Computed values

We ran optPBE-vdW on Mg$_2$BeSSe$_2$ [Imm2] (remark: doubtful: it includes the strain energy of another functional's geometry) and found that its E$_{form}$ is -1.21 eV per atom.